First-principles data

Within DFT (PBEsol), a neutral Rh-on-Ni antisite (next to 4 Nb, 4 Ni and 4 Rh) in Nb2Rh3Ni3 (Pmmm) (32-atom cell) is found to have an electronic DOS in a window of about ±0.4 eV centered on the Fermi energy of 0.638 states/eV per atom. Within r2SCAN+SOC, substitutional zinc on the gallium site (Zn_Ga) in Ru₂GaB (P2₁/m) (1 in 8) is found to have an electronic DOS in a window of about ±0.4 eV centered on the Fermi energy of 0.382 states/eV per atom. Within DFT (r2SCAN), a neutral Mo-on-Rh antisite in WMoRuRh (Pmmm) (32-atom cell) is found to have an electronic DOS in a window of about ±0.4 eV centered on the Fermi energy of 0.782 states/eV per atom. Substitutional silver on the iron site (Ag_Fe) (site 2 of 4) in Fe₁₃Ge₃ (Pm3̄m) (1 in 26) was studied in OFR2, where its electronic DOS in a window of about ±0.4 eV centered on the Fermi energy equals 0.884 states/eV per atom, its spin polarization near the Fermi level equals -40.69 %, its net magnetic moment of the simulation cell (spin only) equals 57.08 μB and its highest spin magnetic moment among all atomic sites equals 2.606 μB. A (112̄0)-oriented surface of BaAlSnH (P3m1) (4.6 Å film) was studied in hybrid DFT (HSE06), where its electron affinity equals 3.00 eV. Within rVV10, substitutional antimony on the lead site (Sb_Pb) in HPb₂PF₁₀ (P1̄) (1 in 4) is found to have a substitutional energy of 2.69 eV. Within SG4, a (010)-oriented surface of AgCuNiSn (Ama2) (8.9 Å film) (remark: doubtful: it includes the strain energy of another functional's geometry) is found to have a surface energy per unit area of 1.06 J m⁻². Within DFT (LDA), Mo substituting for Ge in half-Heusler TiPtGe (F-43m) (12.5% Mo) is found to have a net magnetic moment of the simulation cell (spin only) of 2 μB and a highest spin magnetic moment among all atomic sites of 0.776 μB. Substitutional zirconium on the tantalum site (Zr_Ta) in potassium metatantalate (C2/m) (1 in 6) was studied in SOGGA11-X, where its computed E_LUMO − E_HOMO equals 4.942 eV, its net magnetic moment of the simulation cell (spin only) equals 1 μB and its highest spin magnetic moment among all atomic sites equals 0.515 μB. The (100) surface of In5P2AsSb2 (Imm2) (6.5 Å film) was studied in hybrid DFT (HSE06), where its computed Eg^dir equals 1.174 eV. Within DFT (PBEsol), a thin (110)-oriented layer of Zr₅NO₂ (about 10 Å thick (on the ordered crystal's own axes), with S for the outermost O) is found to have a mean nearest-neighbour distance of 2.188 Å, an out-of-plane distance between the outermost atoms of 9.757 Å and a distance from a substituted site to the nearest host atom in the film of 2.425 Å. Rb₂SiH₅F (I4mm) was studied in DD-PBE0, where its computed largest energy gap near the Fermi level equals 5.470 eV and its computed E_LUMO − E_HOMO equals 5.470 eV. TlInF₃ (C2/m) was studied in DFT (r2SCAN), where its lattice parameter a equals 15.27 Å, its b lattice parameter equals 4.338 Å, its length of lattice vector c equals 5.752 Å, its mass per unit volume equals 6.752 g/cm3, its mean nearest-neighbour distance equals 2.228 Å and its β (conventional cell) equals 103.8 degrees. A (101̄0)-oriented surface of AuCuSn₂ (P3̄m1) (11.0 Å film) was studied in DFT (PBEsol), where its surface energy per unit area equals 0.82 J m⁻². A (101)-oriented surface of Ta₈Mo (I4/mmm) (12.3 Å film) was studied in hybrid DFT (HSE06), where its computed bandgap equals 0.00 eV. Within MEAM (force field), a (101̄0)-oriented surface of Co₃Ni (P6₃/mmc) (8.5 Å film) is found to have a surface energy per unit area of 1.85 J m⁻². As measured, undoped B (phase not stated) has a band gap of 1.6 eV (298 K, indirect). Within hybrid DFT (HSE06), Fe substituting for B (6-fold site) in α-B (R-3m) (1 in 48) is found to have a computed largest energy gap near the Fermi level of 1.138 eV, a computed E_LUMO − E_HOMO of 1.138 eV, a net magnetic moment of the simulation cell (spin only) of 1 μB and a highest spin magnetic moment among all atomic sites of 0.849 μB. Within DFT (r2SCAN), substitutional lead on the scandium site (Pb_Sc) in a sheet of scandium thiophosphate (1 in 6) is found to have a substitutional energy of 5.07 eV. A neutral aluminum vacancy (V_Al) (next to 8 Al and 4 Ti) in TiCrAl₆ (P4/mmm) (32-atom cell, from the pure elements) was studied in DFT (PBEsol), where its energy of formation equals 2.31 eV. A (112̄0)-oriented surface of YScSe₂ (R3m) (9.6 Å film) was studied in DFT (LDA) (remark: doubtful: it includes the strain energy of another functional's geometry), where its surface energy per unit area equals 1.13 J m⁻². Within r2SCAN0, a neutral antimony vacancy (V_Sb) (site 1 of 3) in ScSb₃Se₆ (Cm) (30-atom cell) (remark: doubtful) is found to have a net magnetic moment of the simulation cell (spin only) of 1 μB and a highest spin magnetic moment among all atomic sites of 0.131 μB. Within hybrid DFT (HSE06), Sc substituting for Y in Ca3LaY3Te8 (R-3m) (1 in 6) is found to have an electronic DOS in a window of about ±0.4 eV centered on the Fermi energy of 0.301 states/eV per atom. Substitutional vanadium on the tantalum site (next to 12 Co and 4 Ta) in TiTa₃Co₈ (P4̄m2) (1 in 6) was studied in DFT (r2SCAN), where its electronic DOS in a window of about ±0.4 eV centered on the Fermi energy equals 1.043 states/eV per atom, its spin polarization near the Fermi level equals -5.95 %, its net magnetic moment of the simulation cell (spin only) equals 22.83 μB and its highest spin magnetic moment among all atomic sites equals 1.766 μB. Within DFT (PBEsol), Pd substituting for Rh in K4RhO5 (I4) (1 in 4) (remark: doubtful: the moment doesn't fit the electron count, so bands are partly filled on this k-mesh) is found to have a net magnetic moment of the simulation cell (spin only) of 10.9 μB and a highest spin magnetic moment among all atomic sites of 1.172 μB. Within DFT (PBEsol), Si substituting for As (next to 6 Hf) in Hf3ZrBi2As2 (P3m1) (1 in 8) is found to have a substitutional energy of 0.60 eV. Within hybrid DFT (HSE06), Nb₄Co₃Rh (Fmm2) is found to have a computed bandgap of 0.00 eV. Substitutional silicon on the arsenic site (Si_As) (site 3 of 5) in In₄Ga₂PAs₅ (Pmm2) (1 in 10) was studied in hybrid DFT (HSE06) (remark: doubtful: it includes the strain energy of another functional's geometry), where its substitutional energy equals 1.90 eV. Zn substituting for Cu (6-fold site) in BaCu4P2 (R-3m) (1 in 16) was studied in hybrid DFT (HSE06), where its electronic DOS in a window of about ±0.4 eV centered on the Fermi energy equals 0.150 states/eV per atom. Substitutional hafnium on the scandium site (Hf_Sc) (next to 7 Ga) in Sc₄PdGa₃ (Pmm2) (1 in 16) was studied in PET-MAD-S 1.6 (machine-learned potential), where its substitutional energy equals 0.41 eV. The (100) surface of Cs2MgI4 (I4/mmm) (5.8 Å film) was studied in HSE03, where its electron affinity equals 2.08 eV. A neutral silicon-on-manganese antisite (Si_Mn) (next to 11 Mn and 1 Si) in Mn₈Si (I4/mmm) (27-atom cell) was studied in DFT (PBEsol) (remark: doubtful: two programs disagree under PBEsol), where its electronic DOS in a window of about ±0.4 eV centered on the Fermi energy equals 1.165 states/eV per atom and its net magnetic moment of the simulation cell (spin only) equals 1.835 μB. Within rVV10, a two-dimensional (2D) nanosheet of InGaSTe (R3m) (1 layer) (remark: doubtful) is found to have an ionization energy of 6.18 eV.